First-principles data

* bare Co(0001), ordered monolayer of the thiol C11H24OS (R-SH → RS* + ½ H2, R = 11-hydroxyundecyl), 4.76 molecules per nm², 1 per cell: r²SCAN+rVV10 on rev-vdW-DF2 geometries (remark: not checked against measurements; uncertain by about 0.2 μB) adsorbate-induced shift in the spin moment of the FM slab 0.1 μB per molecule